Relaxed structures from a DFT study of S substituting for Si at the coincidence interface of tetragonal MoSi2(110) with O-terminated α-quartz SiO2(0001)

They can include metastable forms and reference structures, such as a clean host or a free molecule. Learned potentials proposed many of the starting structures, and made any amorphous part.

A periodic cell (Mo47O84SSi128), relaxed in r2SCAN with the first 48 atoms held:
260
Lattice="13.5521 0 0 6.7438 11.755 0 -0.2335 0.089 22.9267" pbc="T T T"
Si 16.516 5.208 0.252
Si 14.206 8.975 0.281
Si 16.353 10.419 0.336
Si 7.395 2.476 0.444
Si 11.933 5.32 0.374
Si 7.378 5.059 0.493
Si 9.69 6.48 0.521
Si 7.354 10.395 0.459
Si 11.919 10.469 0.474
Mo 9.691 11.632 0.635
Si 2.939 2.711 0.666
Mo 9.672 3.852 0.741
Mo 14.16 3.919 0.703
Mo 7.372 7.801 0.739
Mo 16.52 7.82 0.676
Mo 18.681 11.581 0.721
Si 5.207 1.284 0.845
Mo 5.17 3.839 0.82
Si 14.221 6.475 0.783
Mo 11.906 7.844 0.814
Mo 14.148 11.671 0.774
Si 9.551 1.259 0.918
Si 5.196 6.381 0.853
Si 9.777 9.135 0.862
Si 18.684 9.075 0.961
Si 13.561 1.619 1.105
Si 11.735 5.017 20.385
Si 16.52 6.663 20.63
Si 7.005 3.799 20.745
Si 12.997 10.16 20.708
Si 10.858 0.272 20.845
Si 2.146 1.629 20.866
O 11.549 3.495 20.899
Si 7.978 8.313 20.953
O 2.802 5.294 21.49
O 13.618 8.91 21.526
O 2.365 0.235 21.636
O 16.378 7.924 21.607
O 7.434 2.557 21.688
O 6.739 5.064 21.739
O 11.591 6.006 21.662
O 17.234 10.795 21.851
O 12.468 11.173 21.883
O 11.331 1.356 22
O 8.478 7.139 22.009
O 7.2 9.367 21.969
O 1.94 2.75 22.056
Si 11.523 3.014 22.494
Si 4.027 0.564 2.942
Mo 1.798 1.886 2.882
Si 8.571 3.206 2.914
Si 13.044 3.308 2.928
Si 6.301 4.484 2.929
Si 10.801 4.505 2.86
Si 15.307 4.531 2.898
Mo 8.551 5.831 2.937
Si 10.815 7.131 2.942
Si 15.352 7.148 2.923
Si 8.513 8.414 2.939
Si 13.058 8.455 2.916
Si 8.548 11.039 2.891
Si 13.068 11.022 2.903
Si 17.545 11.036 2.89
Si 8.531 0.555 3.009
Mo 6.288 1.893 3.008
Mo 10.83 1.875 2.987
Si 4.047 3.233 2.967
Mo 4.033 5.832 3.009
Mo 13.069 5.842 2.957
Si 6.306 7.118 2.98
Si 17.534 8.422 3.022
Mo 6.294 9.729 3.014
Mo 10.783 9.746 3.017
Mo 15.323 9.73 3.006
Si 13.069 0.475 3.067
Si 0.664 1.261 5.214
Si 5.184 1.25 5.182
Si 9.71 1.262 5.209
Si 2.888 2.551 5.189
Si 7.429 2.559 5.234
Si 11.932 2.563 5.225
Mo 14.194 3.847 5.188
Mo 5.165 3.864 5.226
Mo 9.686 3.855 5.206
Si 7.43 5.17 5.191
Si 11.934 5.169 5.211
Si 16.448 5.171 5.226
Si 5.147 6.467 5.224
Si 9.656 6.452 5.2
Si 14.172 6.467 5.182
Mo 7.409 7.776 5.234
Mo 11.932 7.773 5.211
Mo 16.444 7.774 5.244
Si 5.157 9.087 5.244
Si 9.671 9.083 5.203
Si 14.196 9.091 5.197
Si 7.404 10.372 5.243
Si 11.923 10.38 5.223
Si 16.428 10.378 5.214
Mo 9.645 11.713 5.201
Mo 14.176 11.697 5.234
Mo 18.693 11.699 5.237
Si 4.027 0.579 7.414
Si 4.05 3.226 7.447
Mo 8.571 5.81 7.417
Si 10.79 7.111 7.441
Si 8.567 0.607 7.457
Si 13.047 0.614 7.476
Mo 1.767 1.907 7.452
Mo 6.298 1.882 7.461
Mo 10.799 1.938 7.483
Si 13.056 3.203 7.534
Si 8.558 3.262 7.53
Si 6.293 4.533 7.527
Si 10.791 4.494 7.55
Si 15.315 4.5 7.518
Mo 3.994 5.83 7.463
Mo 13.07 5.794 7.478
Si 15.312 7.134 7.45
Si 8.526 8.411 7.497
Si 13.046 8.423 7.478
Si 17.612 8.449 7.549
Mo 6.256 9.742 7.478
Mo 10.782 9.731 7.458
Mo 15.305 9.747 7.484
Si 8.51 11.029 7.483
Si 13.039 11.037 7.493
Si 17.572 11.052 7.511
Si 6.308 7.103 7.558
Si 5.119 1.22 9.63
Si 7.471 2.388 9.637
Si 2.948 2.489 9.628
Mo 5.149 3.87 9.628
Mo 9.594 11.682 9.641
Si 9.788 1.25 9.735
Si 14.148 1.268 9.681
Si 12.021 5.058 9.738
Si 2.96 5.238 9.735
Si 9.639 6.453 9.657
Si 14.177 6.455 9.702
Mo 11.936 7.724 9.652
Mo 7.389 7.812 9.727
Mo 16.424 7.832 9.701
Si 9.703 9.04 9.736
Mo 14.115 11.695 9.696
Mo 18.698 11.717 9.656
Mo 14.305 3.822 9.796
Si 5.152 6.444 9.752
Si 14.177 9.109 9.757
Si 11.832 10.347 9.755
Si 7.368 10.361 9.766
Si 16.406 10.461 9.756
Mo 9.683 3.824 9.859
Mo 5.165 9.103 10.101
Mo 11.907 2.515 10.797
S 7.225 4.111 10.971
Si 7.613 6.366 11.79
Si 6.768 0.515 11.929
Si 15.632 3.931 11.873
Si 16.696 8.683 11.936
Si 8.953 11.362 11.91
O 10.155 3.667 11.968
Si 12.299 7.553 11.978
O 3.547 3.242 12.323
O 5.443 1.293 12.517
O 18.304 8.736 12.49
O 12.513 1.994 12.583
O 0.874 0.057 12.728
O 8.853 5.863 12.754
O 13.599 6.953 12.757
O 9.622 10.209 12.826
O 6.362 6.579 12.865
O 15.85 9.634 12.941
O 15.333 4.924 13.127
O 7.685 0.199 13.232
O 11.355 8.123 13.164
Si 4.543 2.396 13.322
Si 9.51 4.439 13.25
Si 13.406 1.041 13.538
Si 5.62 7.83 13.572
Si 14.393 6.04 13.837
Si 10.492 9.313 13.834
Si 15.279 10.767 13.95
O 5.605 3.36 14.064
O 8.318 3.624 14.061
O 6.758 8.771 14.241
O 3.537 1.609 14.322
O 10.7 4.806 14.293
O 12.409 0.139 14.45
O 14.412 1.895 14.502
O 11.565 10.312 14.515
O 4.522 7.288 14.623
O 13.3 5.3 14.749
O 15.402 6.995 14.669
O 16.523 11.448 14.683
O 9.436 8.605 14.814
O 14.23 10.053 14.944
Si 6.958 3.553 14.962
Si 2.265 1.845 15.318
Si 11.825 5.122 15.398
Si 7.923 8.703 15.376
Si 17.898 11.777 15.459
Si 16.76 7.096 15.555
Si 12.762 10.25 15.605
O 6.748 4.935 15.781
O 7.025 2.312 16.012
O 2.445 3.282 16.007
O 10.922 1.429 16.212
O 11.447 6.498 16.169
O 7.673 7.387 16.243
O 7.846 10.038 16.265
O 2.293 0.643 16.398
O 11.941 3.884 16.428
O 3.391 5.733 16.393
O 12.71 11.643 16.403
O 16.625 8.392 16.511
O 12.496 8.965 16.519
O 18.17 10.57 16.508
Si 7.282 5.976 16.894
Si 6.577 1.205 17.109
Si 2.722 4.437 17.095
Si 11.335 2.616 17.22
Si 11.975 7.61 17.217
Si 8.482 11.138 17.253
Si 17.377 9.497 17.435
O 8.625 5.354 17.539
O 14.85 4.864 17.73
O 7.923 0.751 17.9
O 10.008 3.113 18.004
O 6.108 6.293 17.964
O 13.261 7.023 17.988
O 5.405 1.773 18.078
O 9.693 10.505 18.134
O 12.474 2.039 18.215
O 3.76 3.873 18.186
O 10.736 8.048 18.172
O 7.264 11.63 18.181
O 4.922 8.718 18.344
O 16.248 10.317 18.274
Si 9.353 4.448 18.652
Si 14.18 5.936 18.745
Si 4.545 2.756 19.047
Si 5.563 7.386 19.037
Si 15.342 11.486 18.957
Si 13.251 0.921 19.083
Si 10.347 9.343 19.067
O 10.558 5.315 19.308
O 15.38 6.712 19.477
O 8.221 4.05 19.722
O 13.208 5.132 19.745
O 11.712 9.831 19.777
O 14.142 10.83 19.801
O 9.58 0.606 19.927
O 3.434 1.952 19.919
O 4.432 6.674 19.921
O 6.865 7.806 19.916
O 18.903 11.799 19.918
O 0.762 1.671 20.033
O 5.61 3.502 19.995
O 9.243 8.92 20.18

A periodic cell (Mo47O84SSi128), relaxed in r2SCAN with the first 48 atoms held:
260
Lattice="13.5521 0 0 6.7438 11.755 0 -0.2335 0.089 22.9267" pbc="T T T"
Si 16.516 5.208 0.252
Si 14.206 8.975 0.281
Si 16.353 10.419 0.336
Si 7.395 2.476 0.444
Si 11.933 5.32 0.374
Si 7.378 5.059 0.493
Si 9.69 6.48 0.521
Si 7.354 10.395 0.459
Si 11.919 10.469 0.474
Mo 9.691 11.632 0.635
Si 2.939 2.711 0.666
Mo 9.672 3.852 0.741
Mo 14.16 3.919 0.703
Mo 7.372 7.801 0.739
Mo 16.52 7.82 0.676
Mo 18.681 11.581 0.721
Si 5.207 1.284 0.845
Mo 5.17 3.839 0.82
Si 14.221 6.475 0.783
Mo 11.906 7.844 0.814
Mo 14.148 11.671 0.774
Si 9.551 1.259 0.918
Si 5.196 6.381 0.853
Si 9.777 9.135 0.862
Si 18.684 9.075 0.961
Si 13.561 1.619 1.105
Si 11.735 5.017 20.385
Si 16.52 6.663 20.63
Si 7.005 3.799 20.745
Si 12.997 10.16 20.708
Si 10.858 0.272 20.845
Si 2.146 1.629 20.866
O 11.549 3.495 20.899
Si 7.978 8.313 20.953
O 2.802 5.294 21.49
O 13.618 8.91 21.526
O 2.365 0.235 21.636
O 16.378 7.924 21.607
O 7.434 2.557 21.688
O 6.739 5.064 21.739
O 11.591 6.006 21.662
O 17.234 10.795 21.851
O 12.468 11.173 21.883
O 11.331 1.356 22
O 8.478 7.139 22.009
O 7.2 9.367 21.969
O 1.94 2.75 22.056
Si 11.523 3.014 22.494
Si 4.032 0.561 2.945
Mo 1.8 1.883 2.879
Si 8.575 3.202 2.917
Si 13.045 3.305 2.928
Si 6.305 4.48 2.931
Si 10.803 4.498 2.863
Si 15.31 4.527 2.896
Mo 8.555 5.825 2.936
Si 10.818 7.129 2.94
Si 15.354 7.146 2.921
Si 8.515 8.411 2.936
Si 13.06 8.452 2.916
Si 8.551 11.036 2.892
Si 13.071 11.02 2.907
Si 17.549 11.033 2.89
Si 8.537 0.552 3.011
Mo 6.292 1.889 3.01
Mo 10.833 1.872 2.987
Si 4.05 3.227 2.963
Mo 4.037 5.829 3.005
Mo 13.07 5.839 2.957
Si 6.311 7.115 2.976
Si 17.537 8.42 3.019
Mo 6.297 9.725 3.013
Mo 10.787 9.743 3.016
Mo 15.325 9.728 3.001
Si 13.072 0.472 3.066
Si 5.188 1.245 5.208
Si 9.71 1.249 5.224
Si 0.669 1.254 5.21
Si 2.893 2.543 5.185
Si 7.442 2.544 5.232
Si 11.935 2.553 5.224
Mo 9.687 3.849 5.218
Mo 14.201 3.842 5.183
Mo 5.164 3.863 5.217
Si 2.899 5.166 5.221
Si 7.444 5.158 5.201
Si 11.936 5.161 5.213
Si 9.662 6.445 5.175
Si 5.148 6.461 5.207
Si 14.177 6.462 5.181
Mo 7.419 7.764 5.233
Mo 11.93 7.763 5.213
Mo 16.449 7.764 5.235
Si 5.163 9.084 5.24
Si 9.677 9.082 5.205
Si 14.199 9.086 5.192
Si 7.41 10.366 5.245
Si 11.928 10.38 5.223
Si 16.433 10.372 5.213
Mo 9.645 11.706 5.196
Mo 14.183 11.686 5.231
Mo 18.699 11.689 5.233
Si 4.039 0.571 7.426
Mo 1.765 1.904 7.447
Mo 6.269 1.874 7.416
Si 10.803 7.104 7.445
Si 15.32 7.131 7.442
Si 8.539 0.624 7.519
Si 13.056 0.606 7.469
Mo 10.826 1.915 7.473
Si 4.046 3.206 7.456
Si 13.06 3.197 7.527
Si 6.298 4.45 7.476
Si 10.802 4.467 7.55
Si 15.315 4.494 7.506
Mo 4.02 5.824 7.459
Mo 8.552 5.797 7.482
Mo 13.076 5.795 7.47
Si 6.281 7.133 7.482
Si 8.549 8.413 7.487
Si 13.057 8.427 7.474
Si 17.609 8.466 7.547
Mo 6.275 9.72 7.49
Mo 10.785 9.716 7.452
Mo 15.321 9.722 7.457
Si 8.52 11.025 7.484
Si 13.051 11.031 7.5
Si 17.566 11.054 7.501
Si 8.565 3.176 7.603
Si 5.203 1.258 9.62
Si 2.947 2.456 9.617
Mo 5.143 3.899 9.632
Si 7.291 5.335 9.596
Mo 9.597 11.68 9.639
Mo 18.685 11.701 9.648
Si 9.687 1.27 9.745
Si 14.139 1.273 9.676
Si 12.027 5.045 9.742
Si 2.95 5.216 9.706
Si 5.095 6.518 9.718
Si 9.736 6.451 9.705
Si 14.181 6.456 9.695
Mo 11.957 7.73 9.651
Mo 7.442 7.766 9.73
Mo 16.441 7.826 9.7
Si 9.739 9.054 9.729
Si 14.176 9.145 9.746
Si 16.41 10.464 9.732
Mo 14.135 11.641 9.686
Mo 9.74 3.841 9.843
Mo 14.322 3.827 9.789
Si 7.368 10.378 9.772
Si 11.859 10.371 9.78
Mo 5.146 9.147 10.18
Mo 11.905 2.49 10.779
S 7.286 3.7 10.922
Si 6.762 0.574 11.892
Si 15.612 3.929 11.876
Si 7.657 6.675 11.906
Si 16.659 8.724 11.93
Si 8.95 11.379 11.91
O 10.146 3.714 11.966
Si 12.309 7.583 11.976
O 3.556 3.278 12.294
O 5.415 1.299 12.517
O 18.267 8.78 12.511
O 12.498 1.987 12.573
O 0.872 0.065 12.736
O 8.828 5.908 12.74
O 13.602 6.969 12.757
O 9.624 10.225 12.818
O 6.358 6.665 12.926
O 15.806 9.665 12.93
O 15.326 4.931 13.127
O 7.671 0.246 13.209
Si 9.482 4.474 13.235
O 11.366 8.153 13.165
Si 4.528 2.413 13.308
Si 13.39 1.043 13.538
Si 5.571 7.901 13.62
Si 14.375 6.041 13.837
Si 10.473 9.322 13.834
Si 15.244 10.811 13.932
O 8.29 3.66 14.044
O 5.587 3.374 14.06
O 3.5 1.641 14.298
O 10.653 4.85 14.297
O 6.699 8.848 14.294
O 12.389 0.14 14.444
O 14.383 1.902 14.513
O 4.474 7.331 14.647
O 11.507 10.318 14.569
O 13.268 5.292 14.724
O 15.365 6.99 14.697
O 16.498 11.465 14.678
O 9.387 8.584 14.762
O 14.192 10.089 14.919
Si 6.941 3.562 14.956
Si 2.244 1.86 15.314
Si 11.799 5.132 15.389
Si 7.902 8.718 15.386
Si 17.877 11.775 15.454
Si 16.72 7.106 15.581
Si 12.742 10.263 15.617
O 6.73 4.929 15.797
O 7.022 2.308 15.992
O 2.427 3.292 16.013
O 10.915 1.417 16.228
O 11.451 6.509 16.175
O 7.647 7.384 16.223
O 7.881 10.034 16.297
O 2.298 0.655 16.392
O 11.914 3.884 16.407
O 3.383 5.737 16.401
O 12.697 11.649 16.425
O 16.576 8.39 16.55
O 12.522 8.967 16.527
O 18.147 10.552 16.486
Si 7.27 5.979 16.896
Si 6.572 1.219 17.108
Si 2.705 4.445 17.101
Si 11.323 2.621 17.217
Si 11.971 7.623 17.224
Si 8.492 11.162 17.265
Si 17.358 9.501 17.442
O 8.619 5.372 17.543
O 14.829 4.881 17.721
O 7.915 0.773 17.91
O 9.995 3.122 17.998
O 6.101 6.302 17.967
O 13.237 7.034 18.024
O 5.399 1.802 18.065
O 10.716 8.077 18.15
O 12.466 2.064 18.22
O 3.736 3.884 18.201
O 9.696 10.549 18.167
O 7.254 11.656 18.166
O 4.912 8.725 18.346
O 16.247 10.34 18.282
Si 9.349 4.457 18.65
Si 14.171 5.943 18.754
Si 4.537 2.768 19.049
Si 5.558 7.394 19.039
Si 15.335 11.504 18.963
Si 13.244 0.939 19.08
Si 10.343 9.359 19.071
O 10.561 5.318 19.305
O 15.38 6.712 19.478
O 8.219 4.056 19.722
O 13.213 5.126 19.756
O 11.714 9.824 19.78
O 14.138 10.839 19.802
O 9.574 0.617 19.937
O 3.435 1.951 19.921
O 4.432 6.677 19.924
O 6.863 7.813 19.915
O 18.899 11.807 19.91
O 0.761 1.676 20.034
O 5.607 3.508 19.997
O 9.242 8.922 20.18

A periodic cell (Mo47O84SSi128), relaxed in r2SCAN with the first 48 atoms held:
260
Lattice="13.5521 0 0 6.7438 11.755 0 -0.2335 0.089 22.9267" pbc="T T T"
Si 16.516 5.208 0.252
Si 14.206 8.975 0.281
Si 16.353 10.419 0.336
Si 7.395 2.476 0.444
Si 11.933 5.32 0.374
Si 7.378 5.059 0.493
Si 9.69 6.48 0.521
Si 7.354 10.395 0.459
Si 11.919 10.469 0.474
Mo 9.691 11.632 0.635
Si 2.939 2.711 0.666
Mo 9.672 3.852 0.741
Mo 14.16 3.919 0.703
Mo 7.372 7.801 0.739
Mo 16.52 7.82 0.676
Mo 18.681 11.581 0.721
Si 5.207 1.284 0.845
Mo 5.17 3.839 0.82
Si 14.221 6.475 0.783
Mo 11.906 7.844 0.814
Mo 14.148 11.671 0.774
Si 9.551 1.259 0.918
Si 5.196 6.381 0.853
Si 9.777 9.135 0.862
Si 18.684 9.075 0.961
Si 13.561 1.619 1.105
Si 11.735 5.017 20.385
Si 16.52 6.663 20.63
Si 7.005 3.799 20.745
Si 12.997 10.16 20.708
Si 10.858 0.272 20.845
Si 2.146 1.629 20.866
O 11.549 3.495 20.899
Si 7.978 8.313 20.953
O 2.802 5.294 21.49
O 13.618 8.91 21.526
O 2.365 0.235 21.636
O 16.378 7.924 21.607
O 7.434 2.557 21.688
O 6.739 5.064 21.739
O 11.591 6.006 21.662
O 17.234 10.795 21.851
O 12.468 11.173 21.883
O 11.331 1.356 22
O 8.478 7.139 22.009
O 7.2 9.367 21.969
O 1.94 2.75 22.056
Si 11.523 3.014 22.494
Si 4.032 0.569 2.94
Mo 1.801 1.892 2.88
Si 8.578 3.211 2.913
Si 13.05 3.311 2.928
Si 6.307 4.487 2.927
Si 10.809 4.508 2.857
Si 15.314 4.535 2.891
Mo 8.559 5.83 2.935
Si 10.82 7.135 2.942
Si 15.354 7.151 2.92
Si 8.518 8.416 2.934
Si 13.062 8.458 2.913
Si 8.553 11.041 2.889
Si 13.072 11.026 2.902
Si 17.551 11.04 2.886
Si 8.537 0.558 3.005
Mo 6.294 1.899 3.007
Mo 10.836 1.88 2.98
Si 4.05 3.235 2.964
Mo 4.039 5.834 3.005
Mo 13.074 5.846 2.954
Si 6.314 7.119 2.974
Si 17.537 8.424 3.014
Mo 6.301 9.731 3.006
Mo 15.328 9.734 2.994
Mo 10.791 9.751 3.013
Si 13.077 0.475 3.062
Si 0.672 1.261 5.208
Si 5.192 1.256 5.184
Si 9.72 1.269 5.205
Si 2.897 2.557 5.189
Si 7.442 2.561 5.225
Si 11.946 2.567 5.219
Mo 14.207 3.85 5.184
Mo 5.172 3.866 5.221
Mo 9.702 3.87 5.215
Si 7.45 5.175 5.197
Si 11.941 5.182 5.206
Si 16.454 5.179 5.22
Si 5.151 6.47 5.207
Si 9.674 6.463 5.191
Si 14.179 6.475 5.201
Mo 7.427 7.771 5.222
Mo 11.933 7.785 5.205
Mo 16.455 7.778 5.228
Si 5.166 9.086 5.225
Si 9.681 9.092 5.199
Si 14.204 9.099 5.182
Si 7.413 10.37 5.236
Si 11.934 10.393 5.218
Si 16.435 10.38 5.198
Mo 9.651 11.722 5.191
Mo 14.185 11.707 5.223
Mo 18.704 11.699 5.222
Si 4.037 0.591 7.414
Mo 1.775 1.907 7.447
Mo 13.11 5.849 7.415
Si 15.327 7.151 7.436
Mo 10.787 9.761 7.428
Si 8.579 0.618 7.455
Si 13.059 0.616 7.464
Mo 6.311 1.912 7.461
Mo 10.816 1.919 7.454
Si 4.051 3.227 7.455
Si 8.599 3.233 7.516
Si 13.069 3.237 7.505
Si 6.3 4.513 7.482
Si 15.317 4.514 7.523
Mo 4.033 5.828 7.46
Mo 8.559 5.807 7.479
Si 6.294 7.129 7.484
Si 10.843 7.106 7.485
Si 8.562 8.414 7.477
Si 13.064 8.46 7.467
Si 17.618 8.462 7.53
Mo 6.281 9.71 7.453
Mo 15.324 9.763 7.464
Si 8.514 11.03 7.464
Si 17.579 11.049 7.457
Si 13.058 11.063 7.495
Si 10.844 4.508 7.582
Si 5.129 1.259 9.628
Si 2.921 2.455 9.644
Mo 5.137 3.864 9.616
Si 14.138 6.515 9.65
Mo 11.947 7.891 9.649
Mo 18.725 11.593 9.621
Mo 9.58 11.682 9.631
Si 0.611 1.248 9.683
Si 9.783 1.284 9.736
Si 7.383 2.576 9.723
Si 7.466 5.114 9.72
Si 2.927 5.263 9.736
Si 5.138 6.474 9.712
Si 9.773 6.492 9.709
Mo 7.445 7.724 9.707
Mo 16.45 7.838 9.69
Si 9.714 9.065 9.713
Si 7.391 10.305 9.721
Si 11.853 10.398 9.736
Si 16.42 10.445 9.709
Mo 14.157 11.761 9.685
Mo 14.285 3.846 9.767
Mo 9.719 3.865 9.843
Si 14.192 9.17 9.769
Mo 5.157 9.109 10.292
S 12.074 4.305 10.572
Mo 11.999 2.06 10.929
Si 15.674 3.974 11.828
Si 6.795 0.556 11.922
O 9.591 3.708 11.94
Si 7.543 6.765 11.921
Si 16.605 8.702 11.929
Si 9.003 11.276 11.904
Si 12.312 7.527 11.958
O 3.55 3.238 12.302
O 5.459 1.322 12.511
O 18.217 8.845 12.54
O 12.518 1.693 12.703
O 13.637 6.938 12.712
O 9.743 10.088 12.711
O 8.632 5.986 12.842
O 7.705 11.618 12.843
O 6.192 6.677 12.88
O 15.715 9.615 12.924
O 15.306 4.88 13.134
O 11.362 7.987 13.206
O 7.664 0.216 13.255
Si 4.512 2.38 13.312
Si 9.261 4.521 13.265
Si 5.495 7.921 13.64
Si 13.479 0.811 13.664
Si 14.337 5.992 13.82
Si 10.52 9.225 13.815
Si 15.255 10.777 13.954
O 5.495 3.379 14.103
O 8.159 3.703 14.165
O 10.559 4.832 14.209
O 3.518 1.552 14.289
O 6.687 8.805 14.293
O 11.584 10.238 14.497
O 0.868 1.78 14.562
O 13.179 5.248 14.645
O 16.572 11.41 14.603
O 19.235 11.71 14.608
O 15.296 6.925 14.736
O 4.389 7.389 14.674
O 9.388 8.617 14.781
Si 6.816 3.537 15.042
O 14.25 10.095 15.013
Si 2.291 1.762 15.339
Si 11.711 5.081 15.312
Si 7.892 8.669 15.388
Si 17.887 11.673 15.498
Si 16.656 7.058 15.608
Si 12.752 10.201 15.622
O 6.584 4.866 15.925
O 6.915 2.233 16.003
O 2.453 3.192 16.043
O 11.394 6.431 16.162
O 7.654 7.291 16.157
O 10.902 1.316 16.262
O 11.838 3.804 16.296
O 2.35 0.536 16.385
O 3.377 5.661 16.358
O 7.828 9.943 16.361
O 12.501 8.876 16.479
O 18.068 10.438 16.518
O 12.636 11.561 16.471
O 16.492 8.286 16.645
Si 7.246 5.942 16.921
Si 6.527 1.138 17.131
Si 2.723 4.38 17.098
Si 11.308 2.572 17.191
Si 11.96 7.54 17.196
Si 8.487 11.088 17.282
O 8.609 5.325 17.532
Si 17.285 9.418 17.498
O 14.857 4.813 17.742
O 7.912 0.726 17.88
O 9.999 3.088 17.997
O 6.112 6.321 18
O 13.251 6.952 17.957
O 5.39 1.718 18.124
O 12.485 2.064 18.186
O 3.78 3.853 18.185
O 10.742 8.016 18.163
O 9.695 10.478 18.171
O 7.267 11.65 18.167
O 16.199 10.285 18.331
O 4.864 8.697 18.404
Si 9.354 4.428 18.645
Si 14.188 5.902 18.743
Si 15.327 11.494 18.972
Si 13.25 0.943 19.069
Si 4.549 2.741 19.062
Si 5.55 7.386 19.076
Si 10.362 9.304 19.074
O 10.567 5.298 19.291
O 15.39 6.698 19.461
O 8.228 4.046 19.727
O 13.218 5.123 19.763
O 11.726 9.797 19.774
O 14.121 10.871 19.819
O 9.578 0.613 19.926
O 3.436 1.951 19.934
O 6.857 7.827 19.925
O 18.898 11.822 19.901
O 0.766 1.68 20.024
O 5.615 3.502 19.992
O 4.445 6.643 19.959
O 9.26 8.884 20.187
